Na-Mg-Au compound Na₄MgAu (No. 97), neutral gold on the sodium site, simulation box of 24 atoms by PBE -> DOS within ~0.4 eV of EF 0.365 states/eV per atom
Hf-Rh compound HfRh₃ (No. 221), hafnium-site zirconium, 1 out of 8 by PBEsol -> DOS within ~0.4 eV of EF 0.885 states/eV per atom
PtNiCuAl2 (P3m1) by PBEsol -> DOS within ~0.4 eV of EF 0.448 states/eV per atom
TiGeSi (P2) by revPBE -> DOS within ~0.4 eV of EF 0.383 states/eV per atom
Ni-Al compound Ni₃Al₄ (No. 12) by r²SCAN -> DOS within ~0.4 eV of EF 0.254 states/eV per atom
AlVC₂ (aluminum vanadium carbide) (No. 156) by PBE -> DOS within ~0.4 eV of EF 0.330 states/eV per atom
PtPdSi₂ (platinum palladium silicide) (No. 11), -3% biaxial strain in the (010) plane, indexed on the ordered cell by PBEsol -> DOS within ~0.4 eV of EF 0.232 states/eV per atom
Ru-Ir compound RuIr (No. 187), neutral iridium on the ruthenium site, simulation box of 36 atoms by LDA -> DOS within ~0.4 eV of EF 0.933 states/eV per atom
Nb7MoN8 (Pmm2), neutral Nb vacancy (site 5 of 5), 32-atom cell by PBEsol -> DOS within ~0.4 eV of EF 0.288 states/eV per atom
HfZrCN (No. 123), neutral nitrogen vacancy, simulation box of 32 atoms by optB86b-vdW -> DOS within ~0.4 eV of EF 0.246 states/eV per atom
HfTiNb2N4 (Pmm2), neutral Ti vacancy, 32-atom cell by PBEsol -> DOS within ~0.4 eV of EF 0.375 states/eV per atom
In₃PSb₂ (No. 156), indium-site tin (next to 4 Sb), 1 out of 12 by r²SCAN -> DOS within ~0.4 eV of EF 0.120 states/eV per atom